SnHgAg2TeS3 (Cm, #8) was studied in r2SCAN+rVV10, where its rise of the highest Raman-active line for 1% of linear compression equals 13.8 cm⁻¹.
Within HSEsol, Be4CdTe5 (I-4, #82) is found to have a formation energy of -0.48 eV/atom.
Within r2SCAN, Ru2LiSi (Fm-3m, #225) is found to have a root-mean-square Fermi velocity of 6.33 10⁵ m/s, a plasma frequency along a of 8.69 eV, a plasma frequency along b of 8.69 eV and a plasma frequency along c of 8.69 eV.
Within HSE06, Mo2O5 (I-4) is found to have a formation energy of -1.86 eV/atom.
CaB2C6 (Amm2) was studied in HSE06, where its calculated least direct gap equals 0.94 eV.
Ba2GeAs2 (P21/c, #14) was studied in Boltzmann equation in r2SCAN+rVV10, where its share of the lattice thermal conductivity that is tunnelling between modes at 300 K by the Boltzmann equation in r2SCAN equals 7.46 %, its ratio of the best direction's lattice thermal conductivity to the worst's at 300 K by the Boltzmann equation in r2SCAN equals 1.13, its lattice thermal conductivity in its worst direction at 300 K by the Boltzmann equation in r2SCAN equals 1.65 W/(m K), its mean width of the phonons, as a share of their frequency, at 300 K by the Boltzmann equation in r2SCAN equals 1.31 %, its mean lattice thermal conductivity at 300 K by the Boltzmann equation in r2SCAN equals 1.77 W/(m K) and its mean lattice thermal conductivity in r2SCAN with dispersion forces at 300 K in grains of 20 nm equals 0.823 W/(m K).
Within r2SCAN, Ti4GeSb2 (I4/mcm) (remark: the magnetic order is undecided) is found to have a net magnetic moment of 0.00 μB/atom.
MgP2O6 (C2/c, #15) (temperature: 300) was studied in Boltzmann equation in PET-MAD, on a structure that the potential relaxed and DFT didn't, where its mean lattice thermal conductivity at 300 K by the Boltzmann equation in a learned potential equals 7.47 W/(m K), its lattice thermal conductivity in its worst direction at 300 K by the Boltzmann equation in a learned potential equals 3.92 W/(m K), its mean lattice thermal conductivity with one isotope of each element at 300 K by the Boltzmann equation in a learned potential equals 7.50 W/(m K), its mean width of the phonons, as a share of their frequency, at 300 K by the Boltzmann equation in a learned potential equals 1.42 %, its share of the lattice thermal conductivity that is tunnelling between modes at 300 K by the Boltzmann equation in a learned potential equals 5.10 % and its share of the heat-carrying phonons' scattering that is by four-phonon collisions at 300 K by the Boltzmann equation in a learned potential equals 13.8 %.